formula	space group	system	method	remark	result
gaseous PtF5	-	name: platinum pentafluoride	ωB97M-V//ωB97X-D3(BJ)	-	F 2p component of the MO emptied upon vertical ionization 58 %; Pt 5d component of the MO emptied upon vertical ionization 41 %; rms radius of the orbital vacated by ionization without geometry relaxation 1.6 Å
rutile germanium oxide	-	complex of an oxygen-site vacancy and a germanium-site vacancy, charge -1, spin 1/2, about Cs symmetry, nucleus: O with 2 Ge at 1.78 Å, 2.78 Å from the atom with the most spin, mean of 2 alike	DFT-HSE06	the sign means little, as η is near 1	¹⁷O CQ -6.79 MHz; asymmetry parameter of the electric-field-gradient (EFG) tensor 0.94
amorphous InGaZnO4	-	O atom (bonded to 1 In, 1 Ga and 2 Zn; 3.36 Å from the defect) at interstitial H (charge +1; as a hydroxyl; nearest metals Ga at 2.4 Å, Ga at 2.5 Å, Zn at 2.7 Å, Ga at 3.0 Å and Ga at 3.1 Å)	LAK on r2SCAN geometries	such values missed their lab check; a learned potential made the glass	nuclear quadrupole coupling constant C_Q of ¹⁷O -1.41 MHz
isolated system of one neutral scandium atom and one neutral ruthenium atom	-	pair energy minus the sum of the isolated-atom energies, lowest state found	scalar-relativistic LDA	not checked against measurements	interatomic potential at 1.2 Å 29.99 eV; interatomic potential at 1.3 Å 14.12 eV; interatomic potential at 1.4 Å 4.411 eV; interatomic potential at 1.5 Å -1.289 eV; interatomic potential at 1.6 Å -4.408 eV; interatomic potential at 1.8 Å -6.441 eV
a single Ru adatom on two layers of pseudomorphic Ag on W(110)	-	-	r2SCAN+rVV10	the added element's arrangement is assumed	shortest adatom–Ag bond length at the saddle point of the hop with the lowest activation energy 2.63 Å; zTS − z_top(clean) for the lowest-barrier hop 2.07 Å; Bader charge in the transition state (TS) of the easiest hop 0.13 e; magnitude of the adatom's Hirshfeld magnetic moment (spin only) at the easiest hop's transition state 2.87 μ_B
Si dangling bond (backed by three Si) near the interface of HfO2/nitrided SiO2 on Si(001)	-	1.1 Å into the silicon from its upper (001) interface with SiO2 (interface 1)	DFT-HSE06	one site in one model	net spin moment of the cell at charge 0 1 μ_B; minimum bond length at the Si atom (Si–Si bond), charge state 0 2.256 Å; intrinsic atomic orbital charge, Si atom, q = 0 -0.07 e; largest Hirshfeld atomic magnetic moment, on Si, in charge state 0 0.46 μ_B
monoclinic HfO2	P21/c	interstitial H next to interstitial H, net spin 0 μB at charge 0 and 1 μB at charge -1	HISS	one charge is never the lowest (negative U); this method missed its lab check	(-/0) defect level above the top of the valence band 6.33 eV; (-/0) defect level below the bottom of the conduction band 0.25 eV
otherwise H-covered 4H-SiC(000-1)	-	reaction SiH3* + H* → SiH2* + H2(g) (elimination from an adsorbed fragment; the group's H leaves with the other site's H) at two neighbouring top atoms (C-SiH3 and C-H), 0.98 nm² cell	HSE06-D3(BJ)//r2SCAN+rVV10	not checked against measurements	energy barrier 3.75 eV; backward activation energy from the adsorbed product complex 1.80 eV
gaseous MoO2(OiPr)	-	name: isopropoxodioxomolybdenum	ωB97M-V//ωB97X-D3(BJ)	not checked against measurements	vertical ionisation energy (VIE) 8.83 eV; adiabatic ionisation potential (AIP) 8.51 eV; electron affinity (vertical) 1.65 eV; electron affinity (adiabatic) 1.90 eV; VDE (anion) 2.02 eV
rutile titanium(IV) oxide	-	fluorine on the oxygen site, charge +1, atom: O with 3 Ti at 1.82 to 2.02 Å, 3.9 Å from the defect	PBEsol ΔSCF on r2SCAN geometries	such values missed their lab check	O 1s core-level shift relative to the perfect crystal 0.29 eV
thermal ALD cycle WF6 → purge → Si2H6 → purge for WSi2 on Si-terminated WSi2(112) of the tetragonal phase	-	doses: 10 Pa for 2 s then 100 Pa for 10 s, with 5 s purges	a mean-field microkinetic model on r2SCAN+rVV10//rev-vdW-DF2 (worse than guessing on published processes)	this model missed its lab check; some by-products' volatility is assumed; saturation is unsure, as dense layers rebuild the surface; no growth of WSi2; that may be false, as this functional puts deposition too far uphill	net Si GPC at 100 °C 0.00 atoms/nm²; net W GPC at 100 °C 0.00 atoms/nm²
cadmium(II) telluride (CdTe)	#216	CTB on (111), rotation twin, stretched 3% perpendicular to the twin plane, work against the corresponding constant stress counted	HSE06 on r2SCAN geometries	-	electron potential energy discontinuity at the fault, positive if higher on the cation-face side 0.007 eV
Si-Si bond cleavage by aqueous HF2⁻ in the Si(OSiH3)(SiH3)2-SiH3 cluster model of silicon beneath its native oxide	-	1 M etchant, +3 explicit H2O, direct reaction, no adduct formed	ωB97M-V/SMD//B3LYP-D4	this method missed its lab check	Eel(reactant complex) − Eel(separated reactants) -27.6 kJ mol⁻¹; electronic energy of the first transition state relative to the separated reactants (Si-F forms, Si-Si breaks and H transfer) 30.1 kJ/mol; Eel(INT, bond broken, new group on the center) − Eel(separated reactants) 14.4 kJ mol⁻¹; electronic energy of TS2 (2 H transfers) relative to the separated reactants 26.8 kJ mol⁻¹; electronic energy ΔE of the product complex referenced to the free reactants -154.4 kJ mol⁻¹
clean Ru(0001)	-	reaction AlMe2(OiPr) → AlMe(OiPr)* + Me* (AlMe2(OiPr) = isopropoxodimethylaluminium) at a full inhibitor layer of (dimethylamino)trimethylsilane (bound by SiMe3(NMe2) → SiC5H14N* + ½ H2; 1.9 per nm²), less one molecule per cell,, 1.57 nm² slab cell, gas phase at 10 Pa	transition-state theory on optB88-vdW//r2SCAN+rVV10	not checked against measurements; an unconfirmed saddle; with estimated vibrations	log10(net TOF / s⁻¹) at 150 °C, without competing reactions 4.3; log10(net TOF / s⁻¹) at 250 °C, without competing reactions 3.9; log10(net TOF / s⁻¹) at 350 °C, without competing reactions 3.4
amorphous SiO2 film surface with an areal OH density of 4.1/nm²	-	NH3 adsorbed on a full inhibitor layer of (dimethylamino)trimethylsilane (bound by SiMe3(NMe2) + H* → SiC3H9* + C2H7N; 2.8 per nm²), cell footprint 1.45 nm²	transition-state theory on optB88-vdW//r2SCAN+rVV10	r2SCAN+rVV10 missed its lab check on layers' densities and losses; one patch of a glass that a learned potential made; the slab has a lower form	Arrhenius E_des for intact molecular desorption at 250 °C 0.27 eV; decadic logarithm of the molecular desorption rate constant in s⁻¹ at 150 °C 11.7; decadic logarithm of the molecular desorption rate constant in s⁻¹ at 250 °C 12.3; decadic logarithm of the molecular desorption rate constant in s⁻¹ at 350 °C 12.7; decadic logarithm of the molecular desorption rate constant in s⁻¹ at 450 °C 13.0
few-layer MoS2 (N = 3) with an AbA-BcB-CaC stacking pattern	-	site order bottom to top, uppercase = anion, symmetric double-gate doping, Tel = 300 K, fixed ions	r2SCAN+rVV10	not checked against measurements	fraction of free carriers localised on layer 1 from the bottom at a hole concentration of 0.3×10¹³ cm⁻² 0.16; fraction of free carriers localised on layer 2 from the bottom at a hole concentration of 0.3×10¹³ cm⁻² 0.56; fraction of free carriers localised on layer 3 from the bottom at a hole concentration of 0.3×10¹³ cm⁻² 0.28; fraction of carriers in layer 1 from the bottom at an electron density of 0.3×10¹³ cm⁻² 0.70; fraction of carriers in layer 2 from the bottom at an electron density of 0.3×10¹³ cm⁻² 0.24; fraction of carriers in layer 3 from the bottom at an electron density of 0.3×10¹³ cm⁻² 0.07
electron-attachment-induced cleavage of vapor-phase HOCH2CH2OH into neutral HOCH2CH2O and the atomic hydrogen anion	-	parent molecule: ethylene glycol	ωB97M-V//ωB97X-D3(BJ)	not checked against measurements	thermodynamic threshold (T = 0 K) 3.62 eV
reaction Co(Me-amd)* + H* → Co* + HMe-amd* on Si-terminated CoSi2(111)	-	HMe-amd: N,N'-dimethylacetamidine, Me-amd: N,N'-dimethylacetamidinate	harmonic transition-state theory on RPBE//rev-vdW-DF2	only an estimate, as no saddle converged	lg(kf/s⁻¹) at 200 °C, site-normalised, unit coverages 1.4; lg(kf/s⁻¹) at 300 °C, site-normalised, unit coverages 3.4; lg(kf/s⁻¹) at 400 °C, site-normalised, unit coverages 4.8; log10(k_rev/s⁻¹) at 300 °C, per site at unit coverages 9.1
the aqueous equilibrium [Hf(OH)4(H2O)2] + Br⁻ + H⁺ ⇌ [HfBr(OH)3(H2O)2] + H2O	-	-	PBE0-D3(BJ)/SMD//B3LYP-D4 with 12 explicit outer waters	not checked against measurements, and ωB97M-V/SMD's mean absolute error on binding constants is 1.8 log units; a species may have a lower form	logarithmic equilibrium constant log K at 25 °C 0.1
the aqueous cleavage of the Si-Sn bond of SiH3-SnH3 (a cluster model of SiGeSn) by HF2⁻	-	3 further explicit waters, etchant at 1 mol/L, associative path	LC-ωPBE-D3(BJ)/SMD//B3LYP-D4	this method missed its lab check; in ωB97M-V/SMD it lies below a neighboring minimum, so is no barrier from that side	TS3 free energy relative to the reactants at infinite separation (Si-F bond-forming step with H transfer, T = 25 °C) 64.9 kJ mol⁻¹
reaction Rh(EtCp)(cod)* → Rh(cod)* + (EtCp)* on Rh(111)	-	cod: 1,5-cyclooctadiene	harmonic transition-state theory on r2SCAN+rVV10//rev-vdW-DF2	the same calculation in rev-vdW-DF2 missed its lab check on barriers; the path may rise further; only an estimate, as no saddle converged; the slab's lower magnetic state isn't used	log10(kf/s⁻¹) at 200 °C 5.7; log10(kf/s⁻¹) at 300 °C 6.9; log10(kf/s⁻¹) at 400 °C 7.7; log10(k_rev/s⁻¹) at 300 °C, per site at unit coverages -13.4; log10 of the probability of reaction per surface impingement from the gas at 300 °C 0.0
wurtzite AlN with Zn on 8.33% of the cation sites and Hf on 8.33% of the cation sites	-	(0001) film at 0% biaxial strain, one quasi-random Al40Zn4Hf4N48 cell	DFT-r2SCAN	the same calculation in r2SCAN+rVV10 missed its lab check	thickness-extensional coupling factor squared, k_t² 8.1 %
monoclinic zirconium oxide	-	complex of an oxygen-site vacancy and germanium on the zirconium site, charge +2, on the O site with 3 Zr at 2.05 to 2.16 Å, atom: O with 1 Ge at 1.85 Å and 3 Zr at 2.19 to 2.71 Å, 1.8 Å from the defect	r2SCAN ΔSCF	such values missed their lab check	O 1s XPS chemical shift vs. the equivalent site in the defect-free crystal 1.01 eV; O 1s core-level binding energy shift relative to the average over O sites in the perfect crystal 1.23 eV; O 1s BE shift due to initial-state effects, relative to the same lattice site in the pristine bulk 1.07 eV; final-state relaxation contribution to the O 1s BE shift from the perfect-lattice value at the same site -0.06 eV
amorphous InGaZnO_x (In/Ga/Zn molar ratio 1/3/2)	-	O atom (bonded to 2 Ga and 1 Zn at 1.82 to 2.02 Å), no defects, quench #2	r2SCAN with semicore states	such values missed their lab check; a learned potential made the glass	nuclear quadrupole coupling constant C_Q of ¹⁷O 4.72 MHz